Calculated properties

Q: What does r2SCAN+rVV10 give for C18H12N4O4 in P-1?
A: The conduction-band effective mass at 14° to the b direction is 6.0 mₑ, the electron effective mass at 15° from the normal to the ab plane is 9.1 mₑ and the electron mass in a direction 5° away from the perpendicular to the b–c plane is 11 mₑ.